DFT results

HCl on the siloxane-terminated α-quartz SiO$_{2}$(0001) surface, coverage 0.70 per nm², intact
functional: rev-vdW-DF2//r2SCAN+rVV10
remark: not checked against measurements
E$_{ad}$ (negative values indicate attraction to the surface): -0.19 eV